Calculated properties

Crystal & Symmetry & Case & Theory & Remark & Lowest optical phonon at the zone centre (negative if imaginary) [cm⁻¹] \\
\hline
trigonal MgY₂S₃ & P3̄m1, trigonal & - & GGA-PBEsol & - & 125.0 \\
VFeCoPd & Pmmm & - & GGA-PBEsol & doubtful & 122.3 \\
hexagonal Zr₆RuSi₂ & P6̄2m, hexagonal & - & SevenNet-l3i5 (machine-learned potential) & - & 98.52 \\
trigonal TiNiB & P3̄m1, trigonal & - & MACE-MPA-0 (machine-learned potential) & - & 88.73 \\
titanium disulfide & - & nanosheet, in-plane strain: +1%, biaxial & SevenNet-l3i5 (machine-learned potential) & - & 144.4 \\
hexagonal NbRuGe & P6̄m2, hexagonal & - & PET-OMAD-S (machine-learned potential) & - & 84.82 \\
rhombohedral CaInAsS & R3m, rhombohedral & - & GGA-PBEsol & - & 40.96 \\
monoclinic C₂₈H₂₂O₂S₄ & P2₁/c, monoclinic & external pressure of 0.5 GPa & HSE06+D3(BJ) & doubtful: the cell isn't fully relaxed & 19.31 \\
In4SiO8 & C2/m & - & MACE-MPA-0 (machine-learned potential) & - & -286.2 \\
rhombohedral ordered Mg₀.₇₅Zn₀.₂₅Se₀.₅Te₀.₅ & R3m, rhombohedral & - & PET-OMat-S (machine-learned potential) & - & 31.37 \\
cubic LiMgPdPb & F4̄3m, cubic & - & GGA-PBEsol & - & 109.6 \\
monoclinic Zr₄RuSi₄ & C2/m, monoclinic & - & PET-OMat-S (machine-learned potential) & - & 128.1 \\
Ca3Ag2Ga & P4/mmm & - & GGA-PBEsol & - & 66.38 \\
orthorhombic Pd₆AuCu₂Sn₃ & Pmmm, orthorhombic & -0.75% biaxial strain parallel to (010) & GGA-PBEsol & - & 58.44 \\
In5P4Sb & R3m & - & PET-OMat-S (machine-learned potential) & - & 30.72 \\
rhombohedral zinc germanate & R3̄, rhombohedral & - & B3LYP & - & 70.02 \\
tetragonal Sc₅SiS₄ & I4/m, tetragonal & - & GGA-PBEsol & - & 138.3 \\
tetragonal carbon disulfide & P4₂/mnm, tetragonal & - & DFT-LDA & - & 51.66 \\
orthorhombic Pd₃Ni₂GeSi₄ & Amm2, orthorhombic & - & SevenNet-0 (machine-learned potential) & doubtful: it relaxed to a cell whose proportions differ from the given one's by over 8% & -46.91 \\
monoclinic Fe₄PtCo₃ & C2/m, monoclinic & - & SevenNet-0 (machine-learned potential) & - & 75.85 \\
Mg3Pt2In2 & R-3m & - & MACE-MPA-0 (machine-learned potential) & - & 46.50 \\
tetragonal Na₂SrSnSe₄ & I4̄2m, tetragonal & - & GGA-PBEsol & - & -28.68 \\
Hf2ZrCo3 & P4/mmm & - & r²SCAN & doubtful & 74.41 \\
rhombohedral Ga₃Al₂N₄P & R3m, rhombohedral & - & PET-OMAD-S (machine-learned potential) & - & 71.11 \\
tetragonal Y₂MnNi₄As₃ & P4̄m2, tetragonal & - & GGA-PBEsol & - & 83.05 \\
In2Ga2PSb3 & P3m1 & - & GGA-PBEsol & - & 24.50 \\
tetragonal Fe₅Mn₃ & I4/mmm, tetragonal & - & MACE-MPA-0 (machine-learned potential) & - & 136.7 \\
orthorhombic Zn₅Sc₃ & Cmmm, orthorhombic & - & PET-OMAD-S (machine-learned potential) & - & 35.54 \\
monoclinic SbP₃Se₆ & P2₁/m, monoclinic & - & PET-OMat-S+D3(BJ) (machine-learned potential) & - & 21.15 \\
tetragonal LaRhGa₄Si₂ & P4/mmm, tetragonal & - & GGA-PBEsol & - & 64.12 \\
VRh & Pmma & - & PET-OMAD-S (machine-learned potential) & - & -64.17 \\
monoclinic BeSnPBi & Cc, monoclinic & - & HSE & - & 59.56 \\